Computed values

## *CH3C(O)CHC(CH2)O → *CH2C(O)CHC(CH2)O + *H over Ru(0001)
harmonic transition-state theory on r2SCAN+rVV10//rev-vdW-DF2 results
remark: the same calculation in rev-vdW-DF2 missed its lab check on barriers
lg(k_fwd/s⁻¹) at 200 °C: 11.8
lg(k_fwd/s⁻¹) at 300 °C: 12.0
lg(k_fwd/s⁻¹) at 400 °C: 12.1
log10(k_rev/s⁻¹) at 300 °C, per site at unit coverages: 6.1

## HCO* → CO* + H* on the Ni/Si-terminated NiSi(010) surface (lattice parameters b < a < c)
harmonic transition-state theory on r2SCAN+rVV10//rev-vdW-DF2 results
remark: the same calculation in rev-vdW-DF2 missed its lab check on barriers
lg(k_fwd/s⁻¹) at 200 °C: 1.5
lg(k_fwd/s⁻¹) at 300 °C: 3.6
lg(k_fwd/s⁻¹) at 400 °C: 5.1
log10(k_rev/s⁻¹) at 300 °C, per site at unit coverages: 5.1

## SiH3OH* → SiH3* + OH* on Mo(321)
harmonic transition-state theory on optB88-vdW//rev-vdW-DF2 results
remark: the same calculation in rev-vdW-DF2 missed its lab check on barriers; it probably has a faster way to split
lg(k_fwd/s⁻¹) at 200 °C: 10.2
lg(k_fwd/s⁻¹) at 300 °C: 10.7
lg(k_fwd/s⁻¹) at 400 °C: 11.0
log10(k_rev/s⁻¹) at 300 °C, per site at unit coverages: -0.3
common logarithm of the reaction probability per molecule striking the surface from the gas at 300 °C: 0.0

## reaction Rh(CH2CHCHCH2)(Cp)* → Rh(CH2CHCCH2)(Cp)* + H* on Rh(211)
harmonic transition-state theory on RPBE//rev-vdW-DF2 results
lg(k_fwd/s⁻¹) at 200 °C: 1.8
lg(k_fwd/s⁻¹) at 300 °C: 3.7
lg(k_fwd/s⁻¹) at 400 °C: 5.1
log10(k_rev/s⁻¹) at 300 °C, per site at unit coverages: -2.9
common logarithm of the reaction probability per molecule striking the surface from the gas at 300 °C: -2.6

## *CH3CH2CH2CH2 → *CH3CH2CHCH2 + *H over Ir(211)
harmonic transition-state theory on RPBE//rev-vdW-DF2 results
lg(k_fwd/s⁻¹) at 200 °C: 10.7
lg(k_fwd/s⁻¹) at 300 °C: 11.0
lg(k_fwd/s⁻¹) at 400 °C: 11.3
log10(k_rev/s⁻¹) at 300 °C, per site at unit coverages: 5.1

## COOH* decomposition to CO2* + H* on the Si termination of C49-TiSi2(021) in the a < c < b cell setting
harmonic transition-state theory on optB88-vdW//rev-vdW-DF2 results
remark: the same calculation in rev-vdW-DF2 missed its lab check on barriers
lg(k_fwd/s⁻¹) at 200 °C: 6.4
lg(k_fwd/s⁻¹) at 300 °C: 7.5
lg(k_fwd/s⁻¹) at 400 °C: 8.2
log10(k_rev/s⁻¹) at 300 °C, per site at unit coverages: 4.5

## the reaction Al(N(CH3)2)3* + CuCl* → Al(N(CH3)2)3Cl* + Cu* on Al-terminated θ-CuAl2(001)
harmonic transition-state theory on r2SCAN+rVV10//rev-vdW-DF2 results
remark: the same calculation in rev-vdW-DF2 missed its lab check on barriers; the surface itself rearranges
log10 of the forward rate constant in s⁻¹ at 200 °C, per site at unit coverages: 3.4
log10 of the forward rate constant in s⁻¹ at 300 °C, per site at unit coverages: 4.9
log10 of the forward rate constant in s⁻¹ at 400 °C, per site at unit coverages: 5.9
log10(k_rev/s⁻¹) at 300 °C, per site at unit coverages: 3.1

## Si2H6* + Cl* → SiH3SiH2* + HCl* on Cu(111)
harmonic transition-state theory on RPBE//rev-vdW-DF2 results
remark: an adsorbate has partly split
log10 of the forward rate constant in s⁻¹ at 200 °C, per site at unit coverages: 2.7
log10 of the forward rate constant in s⁻¹ at 300 °C, per site at unit coverages: 4.5
log10 of the forward rate constant in s⁻¹ at 400 °C, per site at unit coverages: 5.8

## dissociation of Ta(NH)Cl* into Ta(NH)* and Cl* on N-terminated ε-TaN(10-11)
harmonic transition-state theory on RPBE//rev-vdW-DF2 results
lg(k_fwd/s⁻¹) at 200 °C: 3.2
lg(k_fwd/s⁻¹) at 300 °C: 4.8
lg(k_fwd/s⁻¹) at 400 °C: 5.9
log10(k_rev/s⁻¹) at 300 °C, per site at unit coverages: 10.0

## step Si2H6* + F* → SiH3SiH2* + HF* on Mo3Si(110) with Si termination
harmonic transition-state theory on RPBE//rev-vdW-DF2 results
remark: an adsorbate has partly split
log10 of the forward rate constant in s⁻¹ at 200 °C, per site at unit coverages: -1.0
log10 of the forward rate constant in s⁻¹ at 300 °C, per site at unit coverages: 1.5
log10 of the forward rate constant in s⁻¹ at 400 °C, per site at unit coverages: 3.2
log10(k_rev/s⁻¹) at 300 °C, per site at unit coverages: 6.2

## the reaction AlF2I* → AlF2* + I* on Al/Ir-terminated IrAl(110)
harmonic transition-state theory on rev-vdW-DF2 results
remark: this method missed its lab check on barriers; a pose with a barely broken bond is lower; DFT didn't follow the whole path
lg(k_fwd/s⁻¹) at 200 °C: 12.1
lg(k_fwd/s⁻¹) at 300 °C: 12.2
lg(k_fwd/s⁻¹) at 400 °C: 12.2

## surface reaction Al(CH3CH(CH2)CH3)3Cl(ads) → Al(CH3CH(CH2)CH3)3(ads) + Cl(ads) on Al3Sc(111) with mixed Al/Sc termination
harmonic transition-state theory on RPBE//rev-vdW-DF2 results
remark: only an estimate, as no saddle converged
lg(k_fwd/s⁻¹) at 200 °C: 9.8
lg(k_fwd/s⁻¹) at 300 °C: 10.3
lg(k_fwd/s⁻¹) at 400 °C: 10.7
log10(k_rev/s⁻¹) at 300 °C, per site at unit coverages: 8.4